## theta-aluminum(III) oxide (C2/m, no. 12), Al vacancy (VAl), defect charge +1, spin quantum number 1, Al lattice site coordinated to 4 O, ⟨d⟩ = 1.77 Å, point symmetry approx. C1
PBEsol on HSE06 geometries results
remark: the state is in doubt
sum of Al atomic spin populations: -0.01 electrons
sum of O atomic spin populations: 2.01 electrons

## wurtzite aluminium nitride, vacancy-H pair (V(Al)–H(i)), -1 charge state, S = 1/2, symmetry close to Cs
PBEsol on HSE06 geometries results
sum of Al atomic spin populations: 0.03 electrons
sum of H atomic spin populations: 0.01 electrons
sum of N atomic spin populations: 0.97 electrons